Relaxed structures from a DFT study of these cases:
- the Ge-C pair (Ge on Si's site and C off-centre on a vacant Ni site) in NiSi (Pnma); MnP type structure, 96-site supercell
- Ge on Si's site in NiSi (Pnma); MnP type structure, 96-site supercell
- C off-centre on a vacant Ni site in NiSi (Pnma); MnP type structure, 96-site supercell

They can include metastable forms, forms that only their symmetry keeps from distorting, and reference structures, such as a clean host or a free molecule. Many lattices were held, and may come from another functional. Learned potentials proposed many of the starting structures, and made any amorphous part.

A supercell with Ge in place of Si and C in place of Ni (1 C, 1 Ge, 47 Ni and 47 Si atoms), relaxed in r2SCAN:
96
Lattice="0 0 -11.1399 0 -10.0301 -5.5699 -10.2255 0 -5.5699" pbc="T T T"
Ni -10.169 -9.177 -21.19
Si -9.302 -9.228 -19.007
Si -9.309 -5.865 -19.04
Ni -7.708 -7.544 -18.439
Ni -5.157 -7.517 -17.762
Si -6.715 -9.23 -17.197
Si -6.777 -5.855 -17.178
Si -8.561 -7.522 -16.242
Si -3.478 -7.516 -16.23
Si -8.596 -4.19 -16.25
Si -8.596 -0.825 -16.25
Ni -10.166 -9.178 -15.667
Ni -5.062 -9.186 -15.661
Ni -5.085 -5.839 -15.661
Ni -10.194 -2.508 -15.668
Ni -10.169 -5.868 -15.62
Ni -7.615 -9.188 -14.989
Ni -7.626 -5.84 -14.972
Ni -2.514 -5.824 -14.989
Ni -7.636 -2.508 -14.995
Ni -2.511 -9.187 -14.936
Si -6.027 -7.514 -14.387
Si -0.913 -7.507 -14.372
Si -6.03 -4.162 -14.409
Si -6.03 -0.853 -14.409
Ge -3.672 -2.508 -13.653
Si -9.309 -9.18 -13.47
Si -4.207 -9.185 -13.468
Si -4.199 -5.846 -13.461
Si -9.316 -2.508 -13.464
Si -9.302 -5.818 -13.437
Ni -7.708 -7.501 -12.869
Ni -2.596 -7.521 -12.862
Ni -7.687 -4.158 -12.883
Ni -7.687 -0.857 -12.883
Ni -2.531 -4.348 -12.796
Ni -2.531 -0.667 -12.796
Ni -5.099 -4.119 -12.253
Ni -5.099 -0.896 -12.253
Ni -5.157 -7.528 -12.192
Ni -0.019 -7.543 -12.181
Ni -0.043 -4.195 -12.183
Si -6.777 -9.19 -11.608
Si -1.638 -9.2 -11.604
Si -6.715 -5.816 -11.627
Si -6.729 -2.508 -11.607
Si -1.642 -2.508 -11.65
Si -1.612 -5.93 -11.528
Si -8.561 -7.523 -10.672
Si -3.478 -7.529 -10.66
Si -8.566 -4.176 -10.687
Si -3.452 -4.204 -10.671
Si -8.566 -0.839 -10.687
Si -3.452 -0.811 -10.671
Ni -5.085 -9.206 -10.091
Ni -10.166 -5.867 -10.097
Ni -5.062 -5.859 -10.091
Ni -10.177 -2.508 -10.052
Ni -5.041 -2.508 -10.11
Ni -7.626 -9.205 -9.402
Ni -2.514 -9.221 -9.419
Ni -7.615 -5.857 -9.419
Ni -2.511 -5.858 -9.366
Ni -7.638 -2.508 -9.413
Ni -2.51 -2.508 -9.422
Si -6.04 -4.18 -8.854
Si -6.04 -0.835 -8.854
Si -6.027 -7.531 -8.818
Si -0.913 -7.538 -8.802
Si -0.913 -4.171 -8.803
Si -0.913 -0.844 -8.803
Si -4.199 -9.199 -7.891
Si -4.207 -5.86 -7.898
Si -9.337 -2.508 -7.888
Si -4.213 -2.508 -7.904
Ni -2.596 -7.524 -7.292
Ni -7.733 -4.198 -7.329
Ni -2.604 -4.156 -7.285
Ni -2.604 -0.859 -7.285
Ni -7.733 -0.817 -7.329
Ni -5.195 -4.209 -6.676
Ni -5.195 -0.806 -6.676
Ni -0.019 -7.502 -6.611
Ni -0.066 -4.154 -6.591
Ni -0.066 -0.861 -6.591
Si -6.828 -2.508 -6.113
Si -1.612 -9.115 -5.958
Si -1.638 -5.845 -6.034
Si -1.724 -2.508 -5.863
Si -3.532 -4.228 -5.16
Si -3.532 -0.787 -5.16
Ni -5.217 -2.508 -4.621
C -3.216 -2.508 -4.468
Si -0.901 -4.208 -3.235
Si -0.901 -0.807 -3.235
Ni -0.043 -0.82 -1.043

A supercell with Ge in place of Si and C in place of Ni (1 C, 1 Ge, 47 Ni and 47 Si atoms), relaxed in r2SCAN:
96
Lattice="0 0 -11.1399 0 -10.0301 -5.5699 -10.2255 0 -5.5699" pbc="T T T"
Ni -10.171 -9.184 -21.213
Si -9.263 -9.24 -19.004
Si -9.34 -5.86 -19.026
Ni -7.72 -7.523 -18.445
Ni -5.161 -7.533 -17.772
Si -6.774 -9.211 -17.173
Si -6.767 -5.859 -17.178
Si -8.587 -7.533 -16.253
Si -3.477 -7.536 -16.261
Si -8.599 -4.181 -16.215
Si -8.599 -0.834 -16.215
Ni -10.188 -9.204 -15.665
Ni -5.075 -5.852 -15.703
Ni -10.198 -2.508 -15.651
Ni -5.08 -9.213 -15.644
Ni -10.171 -5.862 -15.643
Ni -7.65 -9.198 -14.972
Ni -2.5 -9.173 -14.964
Ni -7.625 -5.862 -14.979
Ni -2.51 -5.86 -15.016
Ni -7.601 -2.508 -14.961
Si -6.039 -7.524 -14.404
Si -0.898 -7.52 -14.391
Si -6.033 -4.21 -14.397
Si -6.033 -0.805 -14.397
Si -9.34 -9.185 -13.456
Si -4.204 -9.192 -13.463
Si -4.181 -5.917 -13.535
Si -9.298 -2.508 -13.46
Si -9.263 -5.805 -13.434
Ge -4.189 -2.508 -13.391
Ni -7.72 -7.522 -12.875
Ni -2.582 -7.537 -12.883
Ni -2.584 -4.236 -12.869
Ni -2.584 -0.779 -12.869
Ni -7.632 -4.041 -12.77
Ni -7.632 -0.974 -12.77
Ni -0.044 -7.551 -12.196
Ni -5.161 -7.512 -12.202
Ni -5.126 -4.348 -12.236
Ni -0.065 -4.199 -12.167
Ni -5.126 -0.667 -12.236
Si -6.767 -9.186 -11.608
Si -1.643 -9.229 -11.63
Si -1.636 -5.877 -11.582
Si -6.774 -5.834 -11.603
Si -1.667 -2.508 -11.611
Si -6.2 -2.508 -11.384
Si -8.587 -7.512 -10.683
Si -3.477 -7.51 -10.691
Si -3.465 -4.215 -10.686
Si -3.465 -0.801 -10.686
Si -8.591 -4.157 -10.649
Si -8.591 -0.858 -10.649
Ni -5.075 -9.193 -10.133
Ni -10.188 -5.841 -10.095
Ni -5.08 -5.832 -10.074
Ni -10.201 -2.508 -10.073
C -5.805 -2.508 -9.536
Ni -7.625 -9.183 -9.409
Ni -2.51 -9.185 -9.447
Ni -2.5 -5.872 -9.394
Ni -7.65 -5.847 -9.402
Ni -2.516 -2.508 -9.449
Ni -7.786 -2.508 -9.311
Si -6.039 -7.521 -8.834
Si -0.898 -7.526 -8.821
Si -6.102 -4.222 -8.788
Si -0.9 -4.179 -8.809
Si -6.102 -0.793 -8.788
Si -0.9 -0.836 -8.809
Si -4.295 -2.508 -8.094
Si -4.181 -9.128 -7.965
Si -4.204 -5.854 -7.893
Si -9.393 -2.508 -7.815
Ni -2.582 -7.508 -7.313
Ni -7.755 -4.207 -7.258
Ni -2.63 -4.158 -7.344
Ni -2.63 -0.857 -7.344
Ni -7.755 -0.808 -7.258
Ni -5.169 -4.15 -6.665
Ni -5.169 -0.866 -6.665
Ni -0.044 -7.494 -6.626
Ni -0.017 -4.163 -6.613
Ni -0.017 -0.852 -6.613
Si -1.643 -5.816 -6.06
Si -1.647 -2.508 -6.053
Si -1.636 -9.168 -6.012
Si -6.78 -2.508 -6.033
Si -3.48 -4.166 -5.141
Si -3.48 -0.849 -5.141
Ni -5.086 -2.508 -4.531
Ni -2.504 -2.508 -3.864
Si -0.928 -4.194 -3.247
Si -0.928 -0.821 -3.247
Ni -0.065 -0.816 -1.027

A supercell with Ge in place of Si and C in place of Ni (1 C, 1 Ge, 47 Ni and 47 Si atoms), relaxed in r2SCAN:
96
Lattice="0 0 -11.1399 0 -10.0301 -5.5699 -10.2255 0 -5.5699" pbc="T T T"
Ni -10.171 -9.172 -21.233
Si -9.316 -9.169 -19.045
Si -9.306 -5.868 -19.048
Ni -7.704 -7.546 -18.433
Ni -5.131 -7.528 -17.756
Si -6.743 -5.856 -17.193
Si -6.683 -9.151 -17.138
Si -8.58 -7.53 -16.252
Si -8.603 -4.252 -16.319
Si -3.44 -7.512 -16.239
Si -8.57 -0.833 -16.185
Ni -10.151 -9.221 -15.694
Ni -10.196 -5.872 -15.67
Ni -5.063 -5.85 -15.661
Ni -10.175 -2.526 -15.669
Ni -5.028 -9.158 -15.604
Ni -7.616 -9.227 -15.013
Ni -7.625 -5.856 -14.992
Ni -2.512 -5.817 -14.983
Ni -7.681 -2.65 -15.047
Ni -2.482 -9.167 -14.946
Si -6.014 -7.514 -14.386
Si -0.911 -7.502 -14.378
Si -6.036 -4.171 -14.406
Si -6.643 -0.83 -14.185
Si -9.304 -9.203 -13.485
Si -9.305 -5.838 -13.48
Si -4.197 -5.844 -13.469
Si -9.316 -2.534 -13.48
Si -4.182 -9.19 -13.43
Ge -4.191 -2.469 -13.428
Ni -7.708 -7.521 -12.916
Ni -2.606 -7.513 -12.859
Ni -7.707 -4.159 -12.863
Ni -2.574 -4.2 -12.87
Ni -2.554 -0.798 -12.838
C -6.979 -0.838 -12.325
Ni -5.16 -7.519 -12.187
Ni -0.054 -7.511 -12.184
Ni -5.155 -4.21 -12.171
Ni -0.041 -4.191 -12.232
Ni -5.001 -0.78 -12.055
Si -6.766 -9.172 -11.605
Si -1.657 -9.197 -11.591
Si -6.749 -5.854 -11.616
Si -1.653 -5.86 -11.6
Si -6.677 -2.548 -11.57
Si -1.62 -2.519 -11.604
Si -8.487 -0.834 -10.881
Si -8.605 -7.451 -10.75
Si -8.577 -4.175 -10.676
Si -3.447 -4.191 -10.674
Si -3.517 -7.572 -10.646
Si -3.381 -0.829 -10.586
Ni -5.064 -5.861 -10.084
Ni -10.198 -5.83 -10.101
Ni -10.147 -2.481 -10.126
Ni -5.161 -9.344 -9.981
Ni -5.029 -2.532 -10.038
Ni -7.681 -9.044 -9.471
Ni -2.536 -9.216 -9.396
Ni -7.621 -5.86 -9.417
Ni -2.511 -5.877 -9.41
Ni -7.614 -2.47 -9.445
Ni -2.487 -2.532 -9.384
Si -0.915 -7.559 -8.845
Si -6.016 -7.549 -8.821
Si -6.015 -4.187 -8.824
Si -0.909 -4.195 -8.813
Si -6.007 -0.832 -8.813
Si -0.885 -0.836 -8.829
Si -4.191 -9.209 -7.868
Si -4.197 -5.861 -7.897
Si -9.3 -2.494 -7.914
Si -4.181 -2.507 -7.861
Ni -7.708 -4.187 -7.351
Ni -2.591 -7.53 -7.309
Ni -2.605 -4.191 -7.299
Ni -7.711 -0.83 -7.289
Ni -2.581 -0.832 -7.303
Ni -0.046 -7.506 -6.661
Ni -0.042 -0.836 -6.666
Ni -5.163 -4.184 -6.626
Ni -0.049 -4.195 -6.617
Ni -5.183 -0.833 -6.609
Si -1.615 -9.167 -6.019
Si -1.656 -5.848 -6.038
Si -6.778 -2.528 -6.049
Si -1.647 -2.507 -6.038
Si -3.516 -4.132 -5.093
Si -3.488 -0.839 -5.112
Ni -5.171 -2.382 -4.46
Ni -2.503 -2.492 -3.863
Si -0.907 -4.146 -3.275
Si -0.897 -0.833 -3.249
Ni -0.016 -0.834 -1.039

A supercell with Ge in place of Si and C in place of Ni (1 C, 1 Ge, 47 Ni and 47 Si atoms), relaxed in r2SCAN:
96
Lattice="0 0 -11.1399 0 -10.0301 -5.5699 -10.2255 0 -5.5699" pbc="T T T"
Ni -10.169 -9.175 -21.234
Si -9.312 -9.178 -19.039
Si -9.314 -5.819 -19.004
Ni -7.714 -7.491 -18.436
Ni -5.164 -7.517 -17.758
Si -6.792 -9.178 -17.171
Si -6.705 -5.802 -17.2
Si -8.569 -4.181 -16.257
Si -8.569 -0.834 -16.257
Si -8.569 -7.522 -16.242
Si -3.485 -7.522 -16.225
Ni -5.094 -9.194 -15.657
Ni -10.169 -5.87 -15.664
Ni -5.065 -5.847 -15.658
Ni -10.179 -9.177 -15.618
Ni -10.181 -2.508 -15.619
Ni -7.634 -9.199 -14.967
Ni -2.521 -9.214 -14.983
Ni -7.621 -5.865 -14.987
Ni -7.644 -2.508 -14.983
Ni -2.52 -5.851 -14.932
Si -6.029 -7.529 -14.381
Si -0.921 -7.537 -14.368
Si -6.061 -4.187 -14.421
Si -6.061 -0.828 -14.421
Si -4.211 -9.219 -13.457
Si -9.312 -5.867 -13.469
Si -4.214 -5.863 -13.459
Si -9.342 -2.508 -13.455
Si -9.314 -9.226 -13.434
Ge -4.198 -2.508 -13.445
Ni -7.714 -7.554 -12.866
Ni -2.607 -7.533 -12.86
Ni -7.745 -4.198 -12.891
Ni -7.745 -0.817 -12.891
Ni -2.587 -4.189 -12.822
Ni -2.587 -0.826 -12.822
Ni -5.164 -7.528 -12.188
Ni -0.027 -7.508 -12.178
Ni -5.221 -4.247 -12.214
Ni -0.071 -4.156 -12.155
Ni -5.221 -0.768 -12.214
Si -6.841 -2.508 -11.671
Si -6.705 -9.243 -11.63
Si -6.792 -5.867 -11.601
Si -1.641 -5.864 -11.59
Si -1.623 -9.127 -11.529
Si -1.737 -2.508 -11.405
Si -8.569 -7.523 -10.672
Si -3.485 -7.523 -10.655
Si -8.606 -4.193 -10.673
Si -3.547 -4.225 -10.705
Si -8.606 -0.822 -10.673
Si -3.547 -0.79 -10.705
Ni -5.234 -2.508 -10.18
Ni -5.065 -9.198 -10.088
Ni -5.094 -5.851 -10.087
Ni -10.2 -2.508 -10.099
Ni -10.179 -5.868 -10.048
C -3.248 -2.508 -9.963
Ni -7.621 -9.181 -9.417
Ni -2.52 -9.194 -9.362
Ni -7.634 -5.847 -9.397
Ni -2.521 -5.831 -9.413
Ni -7.652 -2.508 -9.418
Si -6.029 -7.517 -8.811
Si -0.921 -7.508 -8.798
Si -6.037 -4.159 -8.847
Si -0.906 -4.207 -8.807
Si -6.037 -0.856 -8.847
Si -0.906 -0.808 -8.807
Si -3.606 -2.508 -8.105
Si -4.214 -9.182 -7.889
Si -4.211 -5.827 -7.887
Si -9.325 -2.508 -7.886
Ni -2.607 -7.512 -7.29
Ni -7.691 -4.167 -7.314
Ni -7.691 -0.848 -7.314
Ni -2.544 -4.323 -7.245
Ni -2.544 -0.692 -7.245
Ni -5.067 -4.032 -6.735
Ni -5.067 -0.983 -6.735
Ni -0.027 -7.537 -6.608
Ni -0.048 -4.2 -6.613
Ni -0.048 -0.815 -6.613
Si -1.647 -2.508 -6.108
Si -1.641 -9.181 -6.02
Si -1.623 -5.918 -5.959
Si -6.748 -2.508 -6.045
Si -3.458 -4.197 -5.115
Si -3.458 -0.818 -5.115
Ni -5.058 -2.508 -4.562
Ni -2.487 -2.508 -3.892
Si -0.917 -4.172 -3.228
Si -0.917 -0.843 -3.228
Ni -0.071 -0.859 -1.016

A supercell with Ge in place of Si and C in place of Ni (1 C, 1 Ge, 47 Ni and 47 Si atoms), relaxed in r2SCAN:
96
Lattice="0 0 -11.1399 0 -10.0301 -5.5699 -10.2255 0 -5.5699" pbc="T T T"
Ni -10.18 -9.196 -21.23
Si -9.328 -9.19 -19.028
Si -9.265 -5.81 -19.009
Ni -7.718 -7.515 -18.446
Ni -5.167 -7.508 -17.777
Si -6.779 -9.182 -17.181
Si -6.768 -5.821 -17.179
Si -3.482 -7.502 -16.266
Si -8.577 -7.509 -16.248
Si -8.604 -4.152 -16.226
Si -8.604 -0.863 -16.226
Ni -10.169 -9.178 -15.651
Ni -5.081 -9.178 -15.706
Ni -10.18 -5.849 -15.661
Ni -5.079 -5.819 -15.652
C -5.911 -2.508 -15.191
Ni -7.621 -9.194 -14.979
Ni -2.509 -9.17 -15.011
Ni -2.503 -5.864 -14.971
Ni -7.644 -5.829 -14.977
Ni -7.851 -2.508 -14.879
Si -6.045 -7.512 -14.412
Si -0.896 -7.52 -14.388
Si -6.098 -4.188 -14.382
Si -6.098 -0.827 -14.382
Si -4.183 -9.12 -13.542
Si -9.328 -5.855 -13.458
Si -4.211 -5.863 -13.472
Ge -4.186 -2.508 -13.531
Si -9.265 -9.235 -13.439
Si -9.419 -2.508 -13.368
Ni -7.718 -7.531 -12.876
Ni -2.583 -7.505 -12.886
Ni -2.589 -4.223 -12.884
Ni -2.589 -0.792 -12.884
Ni -7.751 -4.193 -12.832
Ni -7.751 -0.822 -12.832
Ni -5.167 -7.537 -12.207
Ni -0.035 -7.504 -12.196
Ni -5.187 -4.198 -12.211
Ni -0.022 -4.17 -12.187
Ni -5.187 -0.817 -12.211
Si -6.768 -9.224 -11.609
Si -1.647 -9.176 -11.592
Si -6.779 -5.863 -11.611
Si -1.629 -5.847 -11.608
Si -6.772 -2.508 -11.595
Si -1.659 -2.508 -11.614
Si -8.577 -7.537 -10.678
Si -3.482 -7.543 -10.696
Si -8.599 -4.18 -10.651
Si -3.481 -4.18 -10.693
Si -8.599 -0.835 -10.651
Si -3.481 -0.835 -10.693
Ni -5.079 -9.226 -10.082
Ni -10.169 -5.868 -10.081
Ni -5.081 -5.867 -10.136
Ni -10.195 -2.508 -10.088
Ni -5.073 -2.508 -10.077
Ni -0.006 -2.508 -10.066
Ni -7.644 -9.216 -9.407
Ni -2.503 -9.181 -9.401
Ni -7.621 -5.851 -9.409
Ni -2.509 -5.875 -9.441
Ni -7.605 -2.508 -9.392
Ni -2.54 -2.508 -9.398
Si -6.045 -7.533 -8.842
Si -0.896 -7.525 -8.818
Si -6.016 -4.202 -8.832
Si -0.941 -4.2 -8.818
Si -6.016 -0.813 -8.832
Si -0.941 -0.815 -8.818
Si -4.183 -5.925 -7.972
Si -4.211 -9.183 -7.902
Si -9.305 -2.508 -7.89
Si -4.212 -2.508 -7.83
Ni -2.583 -7.54 -7.316
Ni -2.611 -4.205 -7.317
Ni -2.611 -0.81 -7.317
Ni -7.628 -4.034 -7.207
Ni -7.628 -0.981 -7.207
Ni -5.105 -4.328 -6.7
Ni -5.105 -0.687 -6.7
Ni -0.035 -7.542 -6.626
Ni -0.072 -4.212 -6.596
Ni -0.072 -0.803 -6.596
Si -1.66 -2.508 -6.065
Si -1.629 -9.198 -6.038
Si -1.647 -5.869 -6.022
Si -6.215 -2.508 -5.89
Si -3.469 -4.201 -5.129
Si -3.469 -0.814 -5.129
Ni -2.484 -2.508 -3.911
Si -0.892 -4.187 -3.247
Si -0.892 -0.828 -3.247
Ni -0.022 -0.845 -1.047
